First-principles data

the tetragonal Hf3Fe2In (101) surface [P4/mmm, #123] (11.7 Å slab) was studied in DFT-HSE06, where its work function equals 3.6 eV.

A (110) surface slab of WRu2Si (film thickness ~8 Å, plane indexed on the ordered lattice) was studied in DFT-PBEsol, where its work function equals 4.8 eV.

A (110) surface slab of Ta4Rh (approximately 10 Å thick, {310} in cubic notation, with titanium replacing the outermost tantalum) was studied in DFT-PBEsol, where its work function equals 3.7 eV.

the monoclinic Nb6Mo (100) surface [C2/m, #12] (15.3 Å slab) was studied in DFT-HSE06, where its work function equals 3.9 eV.

the monoclinic CoNi4Cu5 (110) surface [C2/m, #12] (10.1 Å slab) was studied in DFT-HSE06 (remark: doubtful), where its work function equals 4.2 eV.

the monoclinic Fe3Ni7 (100) surface [C2/m, #12] (12.4 Å slab) was studied in DFT-PBEsol, where its work function equals 4.3 eV.

Within DFT-r2SCAN, the (110) surface of TaMnRuGa [F-43m] (4.3 Å film) is found to have a work function of 4.4 eV.

the cubic Rh2NiGe (110) surface [Fm-3m, #225] (6.2 Å slab) was studied in SOGGA, where its work function equals 4.9 eV.